Calculated properties

[PBE] GaInPSb (P3m1), (0001)-plane biaxial strain: +2%: lowest q = 0 optical phonon frequency ν_opt (minus sign if imaginary) = 41.43 cm⁻¹
[LDA] Al2AsSb (R3m), under biaxial strain of +2.4% in the (10-10) plane, other dimensions fixed: lowest q = 0 optical phonon frequency ν_opt (minus sign if imaginary) = 64.46 cm⁻¹
[MACE-MPA-0 (machine-learned potential)] InSb (P4/mmm): lowest q = 0 optical phonon frequency ν_opt (minus sign if imaginary) = -38.01 cm⁻¹
[PET-OMat-S (machine-learned potential)] Sn4NiCo3 (R3): lowest q = 0 optical phonon frequency ν_opt (minus sign if imaginary) = 97.31 cm⁻¹
[PBE] Cd3SSe2 (P-3m1): lowest q = 0 optical phonon frequency ν_opt (minus sign if imaginary) = -29.06 cm⁻¹
[SevenNet-l3i5 (machine-learned potential)] NbTaCs2O6 (Pmm2): lowest q = 0 optical phonon frequency ν_opt (minus sign if imaginary) = 50.10 cm⁻¹
[PBE+D3(BJ)] ZrGeTe (P4/nmm), +2.4% uniaxial strain parallel to [001]: lowest q = 0 optical phonon frequency ν_opt (minus sign if imaginary) = 96.62 cm⁻¹
[SevenNet-l3i5 (machine-learned potential)] Sn2ZnCaO6 (R3): lowest q = 0 optical phonon frequency ν_opt (minus sign if imaginary) = 90.84 cm⁻¹
[PBE] Zn2Mg2S3Se (P3m1): lowest q = 0 optical phonon frequency ν_opt (minus sign if imaginary) = 54.91 cm⁻¹, mean electronic dielectric constant ε∞ = 5.171, n∞ (orientational average) = 2.274
[PET-OMat-S (machine-learned potential)] Ga4TiHf (Pmmm): lowest q = 0 optical phonon frequency ν_opt (minus sign if imaginary) = 61.95 cm⁻¹
[PBEsol] TiTaSi (F-43m): lowest q = 0 optical phonon frequency ν_opt (minus sign if imaginary) = 140.9 cm⁻¹
[GFN1-xTB (tight binding)] SiGe (P-3m1), +3% biaxial strain in the (0001) plane: lowest q = 0 optical phonon frequency ν_opt (minus sign if imaginary) = 41.78 cm⁻¹
[MACE-MPA-0 (machine-learned potential)] Ag6O2ClI (P4/mmm): lowest q = 0 optical phonon frequency ν_opt (minus sign if imaginary) = 23.40 cm⁻¹
[PET-OMat-S (machine-learned potential)] Al2PAs (Pmn21): lowest q = 0 optical phonon frequency ν_opt (minus sign if imaginary) = 77.26 cm⁻¹
[r2SCAN] L10 NiCu: lowest q = 0 optical phonon frequency ν_opt (minus sign if imaginary) = 196.7 cm⁻¹
[SevenNet-l3i5 (machine-learned potential)] Pt2CoFeB4 (Pm) (remark: doubtful: it relaxed to a cell whose proportions differ from the given one's by over 8%): lowest q = 0 optical phonon frequency ν_opt (minus sign if imaginary) = 61.05 cm⁻¹